At the r2SCAN level, Ga2O3 (gallium oxide) (R-3c) (α-Al2O3 structure type, shear plane (0001), shear direction [-1100], other σij = 0) (remark: not checked against measurements; approximate; only a few wavevectors were tested) shows a true stress at the first instability (an elastic one) of 10.9 GPa and an engineering shear strain at the first instability of 14.3 %. According to optB88-vdW//rev-vdW-DF2, CH3CCH(ads) on Ti5Si3(0001) with Si/Ti termination (remark: the same calculation in rev-vdW-DF2 missed its lab check; the program warned about an electronic state) has an adsorption energy (negative if bound) of -4.18 eV and a formation energy (against CH4(g) and H2(g)) of 0.59 eV. According to LAK on r²SCAN geometries, a Zn atom (neighbours O at 1.90, 1.96 and 2.09 Å; nearest metal Ga at 2.57 Å; 1.41 Å from the defect) at an O vacancy (charge +1; the missing O was bonded to 2 Ga and 1 Zn; nearest metals Zn at 1.4 Å, Ga at 2.1 Å, Ga at 2.5 Å, Ga at 2.7 Å and Ga at 3.3 Å) in amorphous Ga-Zn-O with Ga:Zn = 1:2 (remark: not checked against measurements; a learned potential made the glass; the isotropic part lacks core polarization; this form is never the stable one in HSE06) has an isotropic ⁶⁷Zn hyperfine coupling of 102 MHz, a principal ⁶⁷Zn hyperfine value (smallest in size) of 88.0 MHz, a principal ⁶⁷Zn hyperfine value (middle in size) of 98.0 MHz and a principal ⁶⁷Zn hyperfine value (largest in size) of 119 MHz. At the r²SCAN+rVV10 level, the band of the scissor of SiH2 bonded to two Ge (one mode per cell) at the reacting site before the step SiH2* → SiH* + H* (bridging neighbouring atoms of two dimers in one row (Ge and Ge)) on Si(001)-(2×1) with its outermost layer of Ge, otherwise bare (simulation cell of 2.4 nm²) shows a harmonic wavenumber of 908 cm-1 and a harmonic wavenumber with D in place of H of 657 cm-1. At the r2SCAN level, the vacancy-Ti pair (VHf–TiHf) in hafnon (hafnium silicate) (charge state -2) (remark: such values missed their lab check) shows an initial-state O 1s binding-energy shift from the perfect crystal (one atom 3.1 Å from the defect's centre) of -1.63 eV, an initial-state O 1s binding-energy shift from the perfect crystal (one atom 3.2 Å from the defect's centre) of 2.06 eV, an initial-state O 1s binding-energy shift from the perfect crystal (mean over 2 atoms 3.4 Å from the defect's centre) of -0.33 eV, an initial-state O 1s binding-energy shift from the perfect crystal (one atom 3.8 Å from the defect's centre, the lower in value of 2 sorts there) of -1.47 eV, an initial-state O 1s binding-energy shift from the perfect crystal (one atom 3.8 Å from the defect's centre, the higher in value of 2 sorts there) of -0.25 eV and an initial-state O 1s binding-energy shift from the perfect crystal (one atom 4.0 Å from the defect's centre) of -1.92 eV. At the r2SCAN level, a free-standing [111] nanowire (d = 1.26 nm) of TiN (titanium nitride) (Fm-3m) (wire stoichiometry Ti48N48, 96 atoms in the 1D unit cell) (remark: magnetic here, unlike the bulk, perhaps spuriously) shows a density of states at the Fermi level of 0.378 states/(eV atom). At the optB88-vdW//rev-vdW-DF2 level, the reaction Ru(Me-amd)* → Ru* + Me-amd* on Al/Ru-terminated RuAl(110) (Me-amd: N,N'-dimethylacetamidinate) (remark: the same calculation in rev-vdW-DF2 missed its lab check) shows an activation barrier from the adsorbed reactant of 0.65 eV. According to r²SCAN+rVV10, substitutional phosphorus on the nitrogen sublattice of an unsupported β-ZrNCl monolayer (remark: one charge is never the lowest in HSE06 (negative U); such values missed their lab check) has a transition level above valence band (+2/+1) of 1.31 eV, a transition level below conduction band (+2/+1) of 0.88 eV, a transition level relative to the vacuum level (+2/+1) of -5.63 eV, a transition level above valence band (+1/0) of 0.42 eV, a transition level below conduction band (+1/0) of 1.77 eV and a transition level relative to the vacuum level (+1/0) of -6.53 eV. According to r2SCAN, F at the coincidence interface of Ru(0001) with O-terminated α-quartz SiO2(0001) (one solute atom per 0.82 nm², matched at 13:4 surface cells, rotated by 13.9°, SiO2 strained by -0.9% and -0.9%) (remark: not checked against measurements; an idealized interface, with no sites tried inside the SiO2; a lower, rearranged form isn't counted; may depend strongly on the coverage) has a segregation energy from a substitutional site in bulk Ru (negative if bound) (most stable site) of -4.03 eV. According to r²SCAN+rVV10, polar orthorhombic (Pca21) Hf0.5Zr0.5O2 with La on 6.25% of the cation sites and Ta on 6.25% of the cation sites ((001) film at +2% biaxial strain, one quasi-random Hf14Zr14La2Ta2O64 cell, single domain, axis 1 the long one and 3 along the polarization as counted from fluorite) (remark: not checked against measurements) has an elastic constant C11 of 179 GPa, an elastic constant C22 of 344 GPa, an elastic constant C33 of 333 GPa, an elastic constant C23 of 103 GPa, an elastic constant C13 of 48 GPa and an elastic constant C12 of 48 GPa. According to r2SCAN, Sn_Ga defect near the interface between amorphous Al2O3 and the amorphous InGaZnO4 beneath it (4-coordinated site (all O) in amorphous InGaZnO4, 2.5 Å away from interface 2) (remark: one site in one model; shallow levels aren't counted) has a stable charge across the gap of amorphous InGaZnO4 of 1 e. According to HISS, near-interface O vacancy in SiO2/Si(110) (3.4 Å into the amorphous SiO2 from interface 2, site bonded to 2 Si, EF at the VBM of Si, vs. O2 molecules) (remark: one site in one model; its rebonding leaves an atom further out short of a bond; not checked against measurements) has a formation energy (charge +2) of 5.55 eV. According to RPBE//r²SCAN+rVV10, the reaction N-H* + SiMe2(OMe)2 → N-SiMe2(OMe)* + MeOH (first ligand exchange) on β-Si3N4(0001) with 6.0 NH2 and 6.0 NH per nm² (1.50 nm² cell) (remark: r2SCAN+rVV10 missed its lab check on barriers; a higher saddle may lie on the way) has an activation barrier (from the adsorbed state) of 1.77 eV, a transition-state energy (relative to the separated reactants) of 1.97 eV, a reverse barrier (from the adsorbed products) of 1.16 eV and an overall barrier (largest rise from any state to a later one, desorption included) of 1.97 eV. According to transition-state theory with Eckart tunneling on PW6B95-D3(BJ)//ωB97X-D3(BJ), the gas-phase ligand exchange Sc(Me-amd)3 + BH3 → ScH(Me-amd)2 + BH2N(C(CH3)(NCH3))(CH3) (Me-amd: N,N'-dimethylacetamidinate) (remark: not checked against measurements; a lower saddle may exist; overstated, as the saddle lies below the reactants; the pair may be trapped as a complex) has a log10 of the rate constant in cm³ molecule⁻¹ s⁻¹ (100 °C, high-pressure limit) of -14.8, a log10 of the rate constant in cm³ molecule⁻¹ s⁻¹ (200 °C, high-pressure limit) of -14.6, a log10 of the rate constant in cm³ molecule⁻¹ s⁻¹ (300 °C, high-pressure limit) of -14.4 and a log10 of the rate constant in cm³ molecule⁻¹ s⁻¹ (400 °C, high-pressure limit) of -14.3. At the PBEsol on r²SCAN geometries level, an interstitial Ir in organosilicate glass (SiCOH) with CH2 making up a quarter of the inter-silicon bridges (most stable site in each amorphous cell, cell-averaged) (remark: not checked against measurements; the glass is a bond-switching model; inside a band) shows a transition level above valence band (+3/+1) of -0.92 eV. According to HSE06 on r²SCAN+rVV10 geometries, polar o-Hf0.25Zr0.75O2 with 6.25% of the cations replaced by Si (at zero stress, one Zr23Hf7Si2O64 SQS realization, spatially uniform switching, roles of polar and spacer layers exchanged) (remark: a more distorted form of the stress-free polar phase is lower) has a calculated band gap (at the transition state) of 5.79 eV.